Calculated properties

| Compound | Space group | Theory | ΔE_f [eV/atom] |
|---|---|---|---|
| rhombohedral Co3Cu3O12Te2 | R-3, no. 148 | r2SCAN+U | -1.1 |